Calculated properties

When CaCuS₂ (calcium copper sulfide) (space group P4/mmm, #123) is calculated with PW91, the average band velocity magnitude at EF is 7.118 10⁵ m/s.

We ran PBEsol on ZrVC₂ (zirconium vanadium carbide) (space group P4/mmm, #123) and found that its Debye temperature (elastic) is 793.2 K.